Compound  System  Functional  Remark  Result
single Al atom adsorbed on the Au(111) surface at a biaxial tensile strain of 3%  -  transition-state theory on PBEsol with r²SCAN+rVV10's prefactor  not checked against measurements; the adatom is metastable, as it's lower once it enters or rearranges the surface  per-path rate constant for hopping in the lowest-barrier direction at 25 °C 5.3e+10 s⁻¹; per-path rate constant for hopping in the lowest-barrier direction at 100 °C 1.3e+11 s⁻¹
atomic I adsorbed on Co/Si-terminated CoSi(100) precovered with 2.6 acac per nm²  1.56 nm² cell, acac: acetylacetonate  rev-vdW-DF2  this method missed its lab check on clean surfaces; the layer rearranges into a higher form than its reference, and a lower one may exist  energy of adsorption (negative = exothermic) -2.24 eV
[AsO(C2H3O2)2(OH)2]⁻ dissolved in water  trigonal bipyramidal, singlet, ligand bound by 2 carboxyl O; ligand, in any protonation state: acetate  B3LYP-D4/C-PCM with no outer waters  -  d(As–O_carboxyl) 1.993 Å; As–oxo bond length 1.652 Å; As–O(hydroxo) bond length 1.751 Å
In-Zn-O in the amorphous phase (In:Zn at. ratio 5:1)  O atom (bonded to 4 In; 2.74 Å from the defect) at an O vacancy holding two H (charge +2; as one H on metal and a hydroxyl; the missing O was bonded to 2 In and 1 Zn; nearest metals Zn at 1.8 Å, In at 2.2 Å, In at 2.5 Å, In at 3.4 Å and In at 3.4 Å)  LAK on r²SCAN geometries  such values missed their lab check; a learned potential made the glass  oxygen-17 quadrupolar coupling C_Q 3.21 MHz